Calculations on the etch step *GaF2 + HCl(g) → *GaF2-Cl + H (on 1 O) (HCl splitting its H-Cl bond) on fluorinated β-Ga2O3(010) with surface densities of 2.9 nm⁻² terminal F and 8.7 nm⁻² bridging F (at a site with one Ga that starts bonded to F at 1.75, F at 1.99, O at 1.87, O at 1.87 and O at 2.05 Å, 1.37 nm² cell) with r2SCAN+rVV10 (remark: not checked against measurements; the surface is metastable, as it has a lower form) yield a reactant adsorption energy (negative if bound) of -0.76 eV and a ΔE_rxn from isolated reactants to product of -0.75 eV.
Calculations on the ligand transfer F* + HCl → Cl* + HF, which hands Cl to a top Y atom (originally bonded to 8 F) on YF3 (010) surface (surface area of 1.66 nm² per cell) with rev-vdW-DF2//r2SCAN+rVV10 (remark: not checked against measurements) yield an adsorption energy before reaction (negative if bound) of -0.41 eV, a reaction energy from the separated reactants to the separated products of 0.16 eV, an energy of the adsorbed product state with respect to the separated reactants of -0.19 eV and a desorption energy (E_des) of the gas-phase product of 0.36 eV.